Crystal & System & Functional & Remark & Quadrupole coupling C_Q of ¹⁷O [MHz] \\
\hline
amorphous indium zinc oxide with an atomic In:Zn ratio of 1:2 & O atom (bonded to 2 In and 2 Zn; 3.64 Å from the defect) at an O vacancy (charge +2; the missing O was bonded to 2 In and 2 Zn; nearest metals In at 2.2 Å, Zn at 2.2 Å, In at 2.3 Å, Zn at 2.8 Å and Zn at 3.4 Å) & HSE06 on r²SCAN geometries & such values missed their lab check; a learned potential made the glass & 2.28 \\